Simulation summary

Task: estimate the r2SCAN+rVV10 result for ordered CdTe₀.₇₅Se₀.₂₅ in Pmn2₁.
Answer: calculated band gap 1.15 eV

Q: What does HSE06 hybrid DFT give for Tl₂BaO₂ in R3̄m?
A: The calculated band gap is 2.39 eV.

Q: What does HSE06 hybrid DFT give for Ba₂HCl₂F in P4/nmm?
A: The calculated band gap is 4.87 eV.

Q: What does r2SCAN+U give for GdMo₂SbO₉ in C2/c?
A: The calculated band gap is 3.47 eV.

Q: What does HSE06 hybrid DFT give for HfSnO₄ in P2/c?
A: The calculated band gap is 5.20 eV.

Task: estimate the HSE06 hybrid DFT result for Sr₂RuH₆ in Fm3̄m.
Answer: calculated band gap 3.64 eV

Q: What does r2SCAN meta-GGA give for BiAlTeO₆ in P312?
A: The calculated band gap is 3.11 eV.

Task: estimate the HSE06 hybrid DFT result for NaInSi₂O₆ clinopyroxene.
Answer: calculated band gap 5.59 eV

Task: estimate the r2SCAN meta-GGA result for ScAg₂ in I4/mmm.
Answer: calculated band gap 0.00 eV

Task: estimate the HSE06 with spin-orbit coupling result for CdZnSn2Sb4 in I-4.
Answer: calculated band gap 0.07 eV

Q: What does DD-RSH-CAM give for LiSiON in Pca21?
A: The calculated band gap is 8.85 eV.

Q: What does HSE06 hybrid DFT give for In2BiSe in P-3m1?
A: The calculated band gap is 0.00 eV.

Task: estimate the HSE06 hybrid DFT result for LaPS in Pnma.
Answer: calculated band gap 0.74 eV

Task: estimate the HSE06 hybrid DFT result for TaRhSn in F4̄3m.
Answer: calculated band gap 1.62 eV

Task: estimate the r2SCAN meta-GGA result for tetragonal SrMoO₄.
Answer: calculated band gap 4.16 eV

Task: estimate the HSE06 hybrid DFT result for HgAsP in R3m.
Answer: calculated band gap 0.87 eV